With HSE06, we obtain for the K interstitial (Kᵢ) in HfZrO₄ in P1̄, no. 2 (an ordered alloy) a d_min(K–O), q = +1 of 2.23 Å and a d_min(K–O), q = 0 of 2.25 Å.